DFT results

We ran hybrid DFT (HSE06) on a neutral Ge vacancy (VGe) (9-fold site) in orthorhombic Ti$_5$Ge$_3$ [Fmmm, No. 69] (supercell size: 32 atoms, chemical potential limit: Ti-rich) (remark: doubtful: it includes the strain energy of another functional's geometry) and found that its defect formation energy is 1.35 eV.